Simulation summary

Formula & Symmetry & Method & Density of states within about 0.2 eV of the Fermi level [states/eV per atom] \\
\hline
CaPtGa & P6$_3$/mmc, hexagonal & PBEsol+SOC & 0.600 \\